Compound, Case, Theory, Remark, Result
amorphous Ga-Zn oxide (Ga:Zn = 1:1), "Zn atom (bonded to 4 O at 1.92 to 2.07 Å) (the higher in coupling of 2 such), defect-free, quenched sample 6", r²SCAN with semicore states, such values missed their lab check; a learned potential made the glass, ⁶⁷Zn quadrupole coupling constant (C_Q) 23.3 MHz
amorphous indium-zinc oxide (1:1 In:Zn), "Zn atom (bonded to 4 O; 2.99 Å from the defect) at an O vacancy (charge 0; the missing O was bonded to 2 In and 2 Zn; nearest metals Zn at 1.7 Å, In at 1.8 Å, In at 2.1 Å, Zn at 2.3 Å and Zn at 3.0 Å)", HSE06 on r²SCAN geometries, such values missed their lab check; a learned potential made the glass, ⁶⁷Zn quadrupole coupling constant (C_Q) 27.2 MHz
"In-Ga-Zn oxide (amorphous, 2:3:1 metal atomic ratio)", "Zn atom (bonded to 4 O; 1.75 Å from the defect) at an O vacancy with one H 4.2 Å away (charge -1; as H on metal; the missing O was bonded to 2 In and 2 Ga; the metals nearest to the vacant site are In at 1.6 Å, Zn at 1.8 Å, Ga at 1.9 Å, Ga at 3.1 Å and Ga at 3.6 Å)", LAK on r²SCAN geometries, "such values missed their lab check; a learned potential made the glass; it may ionize in a larger cell; metals trap two of the electrons, and in HSE06 such forms are almost never as stable as charge +1", ⁶⁷Zn quadrupole coupling constant (C_Q) -15.4 MHz
amorphous In-Ga-Zn oxide (In:Ga:Zn = 1:3:6), "Zn atom (bonded to 4 O; 3.34 Å from the defect) at an O vacancy (charge +2; the missing O was bonded to 1 Ga and 2 Zn; nearest metals Zn at 2.3 Å, Zn at 2.4 Å, Zn at 2.9 Å, Ga at 3.0 Å and Ga at 3.1 Å)", HSE06 on r²SCAN geometries, "such values missed their lab check; a learned potential made the glass; includes a lasting rearrangement of the glass; the sign means little, as η is near 1", ⁶⁷Zn quadrupole coupling constant (C_Q) -10.6 MHz
amorphous In-Ga-Zn oxide (In:Ga:Zn = 1:1:4), "Zn atom (bonded to 4 O at 1.95 to 2.05 Å) (the 2nd highest in coupling of 3 such), defect-free, quenched sample 5", r²SCAN with semicore states, "such values missed their lab check; a learned potential made the glass; the sign means little, as η is near 1", ⁶⁷Zn quadrupole coupling constant (C_Q) 14.9 MHz
amorphous indium-zinc oxide (1:3 In:Zn), "Zn atom (bonded to 4 O at 1.92 to 2.02 Å) (the higher in coupling of 2 such), pristine, quenched model 6", LAK on r²SCAN geometries, "such values missed their lab check; a learned potential made the glass; the sign means little, as η is near 1", ⁶⁷Zn quadrupole coupling constant (C_Q) 12.4 MHz
"In-Ga-Zn oxide (amorphous, 1:3:2 metal atomic ratio)", "Zn atom (bonded to 4 O at 1.97 to 2.04 Å), pristine, quenched model 6", LAK on r²SCAN geometries, such values missed their lab check; a learned potential made the glass, ⁶⁷Zn quadrupole coupling constant (C_Q) 28.3 MHz
amorphous gallium-zinc oxide (1:5 Ga:Zn), "Zn atom (bonded to 5 O at 1.92 to 2.50 Å), pristine, quenched model 7", r²SCAN with semicore states, such values missed their lab check; a learned potential made the glass, ⁶⁷Zn quadrupole coupling constant (C_Q) 22.2 MHz
amorphous Ga-Zn oxide (Ga:Zn = 5:1), "Zn atom (bonded to 4 O; 3.28 Å from the defect) at an O vacancy holding one H (charge +1; as H on metal; the missing O was bonded to 3 Ga; nearest metals Ga at 1.6 Å, Ga at 2.0 Å, Ga at 3.0 Å, Ga at 3.1 Å and Zn at 3.3 Å)", LAK on r²SCAN geometries, "such values missed their lab check; a learned potential made the glass; includes a lasting rearrangement of the glass; the sign means little, as η is near 1", ⁶⁷Zn quadrupole coupling constant (C_Q) 34.1 MHz
amorphous In-Ga-Zn oxide (In:Ga:Zn = 3:2:1), "Zn atom (bonded to 4 O; 2.69 Å from the defect) at an O vacancy (charge +2; the missing O was bonded to 1 In, 1 Ga and 1 Zn; nearest metals In at 2.2 Å, Ga at 2.5 Å, Zn at 2.7 Å, Zn at 2.7 Å and In at 3.5 Å)", DFT (r2SCAN), such values missed their lab check; a learned potential made the glass, ⁶⁷Zn quadrupole coupling constant (C_Q) -17.7 MHz; electric field gradient asymmetry parameter 0.48
amorphous indium-zinc oxide (1:2 In:Zn), "Zn atom (bonded to 4 O; 3.22 Å from the defect) (the higher in coupling of 2 such) at an O vacancy (charge 0; the missing O was bonded to 2 In and 2 Zn; nearest metals In at 1.7 Å, Zn at 2.1 Å, Zn at 2.4 Å, In at 2.6 Å and Zn at 3.2 Å)", LAK on r²SCAN geometries, such values missed their lab check; a learned potential made the glass; it may ionize in a larger cell, ⁶⁷Zn quadrupole coupling constant (C_Q) 27.7 MHz
amorphous indium-zinc oxide (2:1 In:Zn), "Zn atom (bonded to 4 O; to 5 O without the defect; 2.47 Å from the defect) at an O vacancy holding two H (charge +2; as one H on metal and a hydroxyl; the missing O was bonded to 1 In and 2 Zn; nearest metals Zn at 1.7 Å, In at 2.1 Å, Zn at 2.5 Å, In at 3.4 Å and In at 3.5 Å)", DFT (r2SCAN), "such values missed their lab check; a learned potential made the glass; the sign means little, as η is near 1", ⁶⁷Zn quadrupole coupling constant (C_Q) -26.1 MHz; electric field gradient asymmetry parameter 1
"In-Ga-Zn oxide (amorphous, 3:1:1 metal atomic ratio)", "Zn atom (bonded to 4 O; 3.77 Å from the defect) at an O vacancy holding one H (charge +1; as H on metal; the missing O was bonded to 2 In and 1 Ga; nearest metals Ga at 1.8 Å, In at 2.1 Å, In at 2.6 Å, In at 3.2 Å and In at 3.7 Å)", HSE06 on r²SCAN geometries, such values missed their lab check; a learned potential made the glass, ⁶⁷Zn quadrupole coupling constant (C_Q) 32.7 MHz
amorphous gallium-zinc oxide (1:2 Ga:Zn), "Zn atom (bonded to 4 O; 3.32 Å from the defect) at an O vacancy holding one H (charge -1; as H on metal; the missing O was bonded to 1 Ga and 3 Zn; nearest metals Zn at 1.3 Å, Ga at 1.7 Å, Zn at 2.0 Å, Zn at 2.1 Å and Zn at 3.2 Å)", DFT (r2SCAN), "such values missed their lab check; a learned potential made the glass; it may ionize in a larger cell; metals trap two of the electrons, and in HSE06 such forms are almost never as stable as charge +1", ⁶⁷Zn quadrupole coupling constant (C_Q) 31.7 MHz; electric field gradient asymmetry parameter 0.30
amorphous indium-zinc oxide (1:5 In:Zn), "Zn atom (bonded to 4 O; 3.75 Å from the defect) at an O vacancy (charge +2; the missing O was bonded to 4 Zn; nearest metals Zn at 2.2 Å, Zn at 2.2 Å, Zn at 2.3 Å, Zn at 2.6 Å and In at 2.9 Å)", LAK on r²SCAN geometries, such values missed their lab check; a learned potential made the glass, ⁶⁷Zn quadrupole coupling constant (C_Q) 19.0 MHz
amorphous In-Ga-Zn oxide (In:Ga:Zn = 5:1:3), "Zn atom (bonded to 4 O; 2.58 Å from the defect) at interstitial H (charge -1; as a hydroxyl; nearest metals Zn at 2.6 Å, In at 2.6 Å, Ga at 2.6 Å, Zn at 2.6 Å and Ga at 2.7 Å)", HSE06 on r²SCAN geometries, "such values missed their lab check; a learned potential made the glass; it may ionize in a larger cell; metals trap two of the electrons, and in HSE06 such forms are almost never as stable as charge +1; includes a lasting rearrangement of the glass", ⁶⁷Zn quadrupole coupling constant (C_Q) 15.0 MHz
"In-Ga-Zn oxide (amorphous, 2:1:3 metal atomic ratio)", "Zn atom (bonded to 4 O; to 5 O without the defect; 2.45 Å from the defect) at an O vacancy holding one H (charge +1; as H on metal; the missing O was bonded to 3 In and 1 Zn; nearest metals In at 2.0 Å, In at 2.1 Å, Zn at 2.5 Å, In at 2.6 Å and Zn at 3.2 Å)", HSE06 on r²SCAN geometries, such values missed their lab check; a learned potential made the glass, ⁶⁷Zn quadrupole coupling constant (C_Q) 18.4 MHz
"In-Ga-Zn oxide (amorphous, 1:4:1 metal atomic ratio)", "Zn atom (bonded to 4 O; 3.63 Å from the defect) at interstitial H (charge -1; as H on metal; nearest metals Zn at 1.7 Å, In at 1.8 Å, Ga at 2.8 Å, Ga at 2.9 Å and Ga at 3.4 Å)", HSE06 on r²SCAN geometries, such values missed their lab check; a learned potential made the glass; usually not the lowest form at this charge, ⁶⁷Zn quadrupole coupling constant (C_Q) -19.1 MHz
amorphous gallium-zinc oxide (2:1 Ga:Zn), "Zn atom (bonded to 4 O at 1.94 to 2.10 Å), pristine, quenched model 6", LAK on r²SCAN geometries, such values missed their lab check; a learned potential made the glass, ⁶⁷Zn quadrupole coupling constant (C_Q) 21.2 MHz
"In-Ga-Zn oxide (amorphous, 2:1:2 metal atomic ratio)", "Zn atom (bonded to 4 O; 3.97 Å from the defect) at an O vacancy (charge +2; the missing O was bonded to 1 In, 1 Ga and 1 Zn; nearest metals Zn at 2.7 Å, Zn at 2.7 Å, Ga at 2.8 Å, In at 3.1 Å and Ga at 3.6 Å)", DFT (r2SCAN), such values missed their lab check; a learned potential made the glass; includes a lasting rearrangement of the glass, ⁶⁷Zn quadrupole coupling constant (C_Q) -13.6 MHz; electric field gradient asymmetry parameter 0.59